First-principles data

formula  symmetry  case  functional  remark  result
Ta₄NiP  P4/mcc  (101) surface, 5.7 Å thick film  r2SCAN+rVV10  -  work function 4.2 eV
Y₃BiO₆  R-3  La_{Y} center, site fraction 1/12  r2SCAN+rVV10  doubtful: it includes the strain energy of another functional's geometry  substitution energy 0.4 eV
TiRuRhIn  F-43m  (110) surface, 4.4 Å thick film  r2SCAN  -  work function 4.6 eV
Y₃Zn₂Si₄  C2/m  Y_{Zn}⁰ center, 27-atom host supercell, chemical potentials taken from the elemental phases  HSE06  doubtful: it includes the strain energy of another functional's geometry  defect formation energy 3.4 eV
CsSnSb  C2/m  -  r2SCAN  -  density of states within about 0.2 eV of the Fermi level 0.098 states/eV per atom
TiRuCoAl  F-43m  (110) surface, 6.3 Å thick film  LDA  -  density of states within about 0.2 eV of the Fermi level 0.792 states/eV per atom
Ni₃Ge₂  R-3m  -  PBEsol  -  energy of formation -0.4 eV/atom
Hf5ZrRu6  Cmmm  -  PBEsol  without LO-TO splitting  top optical phonon 235 cm-1
Mg₂Cd₃ZnTe₆  Cm  -  PBEsol  -  calculated widest gap near the Fermi level 1.159 eV; calculated gap between filled and empty levels 1.159 eV
Ag₂ZnSnS₃Te  P1  I_{Te} center, site fraction 1/5  HSE06  doubtful  net spin moment of the cell 1 μB
tetragonal YOCl  P4/nmm  (100) surface, 7.7 Å film  r2SCAN  -  electron affinity 1.8 eV
ordered Ta₀.₇₅Nb₀.₂₅N  Imm2  (100) surface, 4.4 Å thick film  r2SCAN  -  work function 4.2 eV
CaMnCl₆  C2  -  rVV10  -  largest spin moment on one atom 2.791 μB
AgCuS6  C2/m  sheet, 1 layer  TM  -  work function 5.0 eV
InAl₂N₃  Imm2  (010) surface, 14.6 Å thick film  HISS  doubtful: it includes the strain energy of another functional's geometry  surface energy 2.4 J/m2
GdPdSb₂  P4/nmm  (101) surface, 8.0 Å thick film  PBEsol  -  surface energy 0.9 J/m2